Task: estimate the PBEsol+D3(BJ) result for rhombohedral AuAlAsCl (R3m, #160).
Answer: energy of formation -0.26 eV/atom

Q: What does DFT-PBE give for orthorhombic LaMn₄C (Amm2, #38)?
A: The energy of formation is 0.08 eV/atom.

Q: What does PBE+D3(BJ) give for trigonal ordered In₀.₂₅Ga₀.₇₅Te₀.₂₅Se₀.₇₅ (P3m1, #156)?
A: The energy of formation is -0.44 eV/atom.

Q: What does PET-OMAD-S (machine-learned potential) give for tetragonal ordered Li₀.₅Cs₀.₅Br (P4/mmm, #123)?
A: The energy of formation is -1.55 eV/atom.

Task: estimate the PET-OMAD-S (machine-learned potential) result for W3Ag (Pm-3m).
Answer: energy of formation 0.56 eV/atom

Q: What does DFT (LDA) give for Ga6InAlN8 (P-42m) (remark: doubtful: it includes the strain energy of another functional's geometry)?
A: The energy of formation is -0.83 eV/atom.

Task: estimate the PBEsol+D3 result for trigonal ordered In₀.₇₅Ga₀.₂₅S (P3m1, #156) (remark: doubtful: it includes the strain energy of another functional's geometry).
Answer: energy of formation -0.62 eV/atom

Q: What does MACE-MPA-0 (machine-learned potential) give for Nb2Zr2TiN5 (R-3m)?
A: The energy of formation is -1.43 eV/atom.

In the lab, Ta2Al (P42/mnm) shows a formation enthalpy of -34.2 kJ/mol (298 K, Knudsen effusion mass spectrometry).
Q: What does MACE-MPA-0 (machine-learned potential) give for sigma-phase Ta₂Al?
A: The energy of formation is -0.25 eV/atom.

Task: estimate the PET-OMat-S (machine-learned potential) result for orthorhombic SnBi (Cmce, #64).
Answer: energy of formation 0.06 eV/atom

Task: estimate the DFT-PBE result for monoclinic CsMnAs₂Te₇ (C2, #5).
Answer: energy of formation -0.15 eV/atom

Q: What does DFT-PBE give for cubic La₂ZnTiO₆ (Fm-3m, #225) (remark: doubtful: it includes the strain energy of another functional's geometry)?
A: The energy of formation is -2.86 eV/atom.